First-principles data

Pt3Al3Si4 (Im-3m) by DFT (PBE) → calculated density 8.07 g cm⁻³, cohesive energy of the solid 5.08 eV per atom, total DOS at the Fermi energy 0.13 per eV per atom
RbNbMoO4 (Pm), no spin by r2SCAN+rVV10 → calculated density 5.56 g cm⁻³, cohesive energy of the solid 5.96 eV per atom
LiSi2BO6 (C2) by r2SCAN meta-GGA → calculated density 2.66 g cm⁻³, E_compound − E_competing phases 43 meV per atom, cohesive energy of the solid 6.22 eV per atom
La4Co2O9 (C2) by r2SCAN+U → calculated density 6.91 g cm⁻³, E_compound − E_competing phases 73 meV per atom
NaTlCl2 (R-3m) by r2SCAN+rVV10 → calculated density 4.69 g cm⁻³, E_compound − E_competing phases 34 meV per atom, cohesive energy of the solid 3.17 eV per atom
monoclinic Al2 Sn1 Te4 (No. 15) by r2SCAN meta-GGA → calculated density 4.89 g cm⁻³, E_compound − E_competing phases 34 meV per atom, cohesive energy of the solid 3.23 eV per atom
rhombohedral Ni3 Si2 Te4 (No. 166) by r2SCAN+rVV10 → calculated density 7.02 g cm⁻³, E_compound − E_competing phases 27 meV per atom, cohesive energy of the solid 4.09 eV per atom, total DOS at the Fermi energy 0.44 per eV per atom
RbNi2AlO6 (P-31m), no spin by r2SCAN+rVV10 → calculated density 4.03 g cm⁻³, cohesive energy of the solid 4.93 eV per atom
perovskite CsCaH3 by r2SCAN meta-GGA → calculated density 3.00 g cm⁻³, E_compound − E_competing phases 6 meV per atom, cohesive energy of the solid 2.46 eV per atom
Cs2KCeI6 (I4/m) by r2SCAN+U → calculated density 3.86 g cm⁻³, E_compound − E_competing phases 13 meV per atom
Mg3SbN (P63/mmc) by r2SCAN meta-GGA → calculated density 3.88 g cm⁻³, E_compound − E_competing phases 161 meV per atom, cohesive energy of the solid 3.09 eV per atom, total DOS at the Fermi energy 0.12 per eV per atom
triclinic Cl9 Cu2 K1 Mo2 (No. 1) by r2SCAN meta-GGA → calculated density 3.15 g cm⁻³, E_compound − E_competing phases 59 meV per atom, cohesive energy of the solid 3.39 eV per atom